PET-OMat-S (machine-learned potential) predicts that Ag1 Ga1 Y2 (No. 123) has an E<sub>f</sub> of -0.48 eV per atom.
GGA-PBEsol predicts that HfTi2SiO8 (Pm) has an E<sub>f</sub> of -3.11 eV per atom.
r²SCAN predicts that Ru2CoPdSi8 (P4mm) (remark: doubtful: it includes the strain energy of another functional's geometry) has an E<sub>f</sub> of -0.28 eV per atom.
LDA gives C1 Si3 Sn2 (No. 156) an E<sub>f</sub> of 0.40 eV per atom.
GGA-PBEsol predicts that Ba2BiTaO6 (C2/m) has an E<sub>f</sub> of -2.61 eV per atom.
PBE+U gives O9 P2 V1 Zn2 (No. 108) an E<sub>f</sub> of -2.44 eV per atom.
When FeSe (P63/mmc) is measured, the formation enthalpy is -75 kJ/mol (NiAs type, 298 K). rev-vdW-DF2 gives FeSe (iron selenide) (No. 194) an E<sub>f</sub> of -0.12 eV per atom.
PET-OMat-S (machine-learned potential) gives Br6 Cs2 Cu1 Pb1 (No. 225) an E<sub>f</sub> of -1.23 eV per atom.
SCAN predicts that In3GaAsSb3 (Pmm2) (remark: doubtful: it includes the strain energy of another functional's geometry) has an E<sub>f</sub> of -0.18 eV per atom.
GGA-PBE gives Mn5Ga3Al2 (C2/m) an E<sub>f</sub> of -0.20 eV per atom.
vdW-DF-cx gives HfZrO4 (R-3m) (remark: doubtful: it includes the strain energy of another functional's geometry) an E<sub>f</sub> of -3.65 eV per atom.
PBE+D3 gives Ag1 In2 Li1 Se4 (No. 82) an E<sub>f</sub> of -0.68 eV per atom.
PET-MAD-S 1.6 (machine-learned potential) gives Cd1 Cu2 Se4 Si1 (No. 82) an E<sub>f</sub> of -0.46 eV per atom.
TPSS predicts that B1 C1 Ni4 (No. 97) (remark: doubtful: it includes the strain energy of another functional's geometry) has an E<sub>f</sub> of 0.05 eV per atom.
r²SCAN gives Ge1 Si1 Sn1 (No. 44) an E<sub>f</sub> of 0.11 eV per atom.
GGA-PBE predicts that Fe2 Pt1 (No. 164) has an E<sub>f</sub> of -0.01 eV per atom.